Calculated properties

amorphous InGaO_x (In/Ga = 1/2), O atom (bonded to 2 In and 2 Ga; 3.81 Å from the defect) at an O vacancy (charge +2; the missing O was bonded to 4 In; nearest metals In at 2.0 Å, In at 2.2 Å, In at 2.5 Å, Ga at 3.2 Å and In at 3.5 Å) by LAK on r2SCAN geometries (remark: such values missed their lab check; a learned potential made the glass; includes a lasting rearrangement of the glass) → ¹⁷O quadrupole coupling constant (C_Q) 3.24 MHz
a-InGaZnO₄ (cooling rate 3 K/ps), O atom (bonded to 2 In and 1 Zn at 1.86 to 2.09 Å), defect-free, melt-quenched sample 1 by HSE06 on r2SCAN geometries (remark: such values missed their lab check; a learned potential made the glass) → ¹⁷O quadrupole coupling constant (C_Q) 5.35 MHz
amorphous InZnO_x (In/Zn = 1/5), O atom (bonded to 1 In and 3 Zn; 3.44 Å from the defect) at interstitial H (charge -1; as H on metal; nearest metals Zn at 1.6 Å, Zn at 1.7 Å, Zn at 2.7 Å, Zn at 2.7 Å and Zn at 2.8 Å) by LAK on r2SCAN geometries (remark: such values missed their lab check; a learned potential made the glass; usually not the lowest form at this charge; the sign means little, as η is near 1) → ¹⁷O quadrupole coupling constant (C_Q) -2.68 MHz
amorphous In-Ga-Zn oxide (In:Ga:Zn = 3:1:1), O atom (bonded to 2 In and 2 Zn; to 3 In and 1 Zn without the defect; 3.66 Å from the defect) at an O vacancy (charge 0; the missing O was bonded to 4 In; nearest metals In at 1.9 Å, In at 2.0 Å, In at 2.6 Å, In at 2.6 Å and In at 3.6 Å) by HSE06 on r2SCAN geometries (remark: such values missed their lab check; a learned potential made the glass) → ¹⁷O quadrupole coupling constant (C_Q) -2.65 MHz
amorphous In-Ga-Zn oxide (In:Ga:Zn = 1:4:1), O atom (bonded to 3 Ga and 1 Zn; 2.39 Å from the defect) at an O vacancy (charge 0; the missing O was bonded to 3 Ga; nearest metals Ga at 1.5 Å, Ga at 1.7 Å, Ga at 2.3 Å, Ga at 3.1 Å and Zn at 3.1 Å) by HSE06 on r2SCAN geometries (remark: such values missed their lab check; a learned potential made the glass; the sign means little, as η is near 1) → ¹⁷O quadrupole coupling constant (C_Q) 3.35 MHz
amorphous multicomponent oxide with In, Ga and Zn cations in a mole ratio of 2:2:1, O atom (bonded to 1 In, 1 Ga and 1 Zn at 1.89 to 2.20 Å), defect-free, melt-quenched sample 2 by r²SCAN (remark: such values missed their lab check; a learned potential made the glass) → ¹⁷O quadrupole coupling constant (C_Q) 3.80 MHz, EFG asymmetry parameter η 0.50
amorphous GaZnO_x (Ga/Zn = 5/1), O atom (neighbours Ga at 1.78 Å (which has 4 O), Ga at 1.79 Å (5 O); 2.93 Å from the defect) at an O vacancy (charge 0; the missing O was bonded to 3 Ga; nearest metals Ga at 1.4 Å, Ga at 1.5 Å, Ga at 2.1 Å, Ga at 3.2 Å and Ga at 3.3 Å) by HSE06 on r2SCAN geometries (remark: such values missed their lab check; a learned potential made the glass) → ¹⁷O quadrupole coupling constant (C_Q) 5.77 MHz, EFG asymmetry parameter η 0.82
amorphous InZnO_x (In/Zn = 1/2), O atom (bonded to 3 In; to 3 In and 1 Zn without the defect; 2.77 Å from the defect) at an O vacancy holding one H (charge +1; as H on metal; the missing O was bonded to 1 In and 3 Zn; nearest metals Zn at 1.6 Å, Zn at 2.3 Å, In at 2.3 Å, Zn at 2.9 Å and Zn at 3.6 Å) by HSE06 on r2SCAN geometries (remark: such values missed their lab check; a learned potential made the glass; includes a lasting rearrangement of the glass) → ¹⁷O quadrupole coupling constant (C_Q) 1.97 MHz
amorphous InGaO_x (In/Ga = 3/1), O atom (bonded to 4 In; 2.29 Å from the defect) at an O vacancy (charge +2; the missing O was bonded to 4 In and 1 Ga; nearest metals Ga at 2.2 Å, In at 2.2 Å, In at 2.4 Å, In at 2.5 Å and In at 2.6 Å) by LAK on r2SCAN geometries (remark: such values missed their lab check; a learned potential made the glass; includes a lasting rearrangement of the glass) → ¹⁷O quadrupole coupling constant (C_Q) 0.52 MHz
amorphous multicomponent oxide with In, Ga and Zn cations in a mole ratio of 1:1:2, O atom (bonded to 2 In, 1 Ga and 1 Zn; 2.94 Å from the defect) at interstitial H (charge -1; as H on metal; nearest metals Zn at 1.7 Å, In at 2.1 Å, Zn at 2.3 Å, Ga at 2.6 Å and In at 3.2 Å) by r²SCAN (remark: such values missed their lab check; a learned potential made the glass; usually not the lowest form at this charge) → ¹⁷O quadrupole coupling constant (C_Q) 2.68 MHz, EFG asymmetry parameter η 0.67
amorphous In-Zn oxide (In:Zn = 1:1), O atom (bonded to 1 In and 3 Zn at 1.92 to 2.11 Å), defect-free, quenched sample 3 by HSE06 on r2SCAN geometries (remark: such values missed their lab check; a learned potential made the glass) → ¹⁷O quadrupole coupling constant (C_Q) 1.81 MHz
amorphous multicomponent oxide with In, Ga and Zn cations in a mole ratio of 1:3:2, O atom (bonded to 1 In and 2 Ga at 1.85 to 2.14 Å) (the higher in coupling of 2 such), defect-free, melt-quenched sample 7 by r²SCAN (remark: such values missed their lab check; a learned potential made the glass) → ¹⁷O quadrupole coupling constant (C_Q) 5.73 MHz, EFG asymmetry parameter η 0.19
amorphous multicomponent oxide with In, Ga and Zn cations in a mole ratio of 2:1:1, O atom (bonded to 3 In at 2.04 to 2.06 Å), defect-free, melt-quenched sample 4 by LAK on r2SCAN geometries (remark: such values missed their lab check; a learned potential made the glass) → ¹⁷O quadrupole coupling constant (C_Q) 4.32 MHz
amorphous multicomponent oxide with In, Ga and Zn cations in a mole ratio of 4:2:3, O atom (bonded to 2 In and 1 Ga; 2.63 Å from the defect) at an O vacancy (charge 0; the missing O was bonded to 1 In, 1 Ga and 1 Zn; nearest metals Ga at 1.5 Å, In at 1.7 Å, Zn at 2.3 Å, In at 3.2 Å and Zn at 3.4 Å) by r²SCAN (remark: such values missed their lab check; a learned potential made the glass) → ¹⁷O quadrupole coupling constant (C_Q) 4.77 MHz, EFG asymmetry parameter η 0.35
amorphous multicomponent oxide with In, Ga and Zn cations in a mole ratio of 3:1:2, O atom (bonded to 1 In, 1 Ga and 1 Zn; 2.91 Å from the defect) at interstitial H (charge +1; as a hydroxyl; nearest metals Ga at 2.4 Å, In at 2.6 Å, In at 2.6 Å, Zn at 2.7 Å and In at 2.8 Å) by HSE06 on r2SCAN geometries (remark: such values missed their lab check; a learned potential made the glass) → ¹⁷O quadrupole coupling constant (C_Q) -3.22 MHz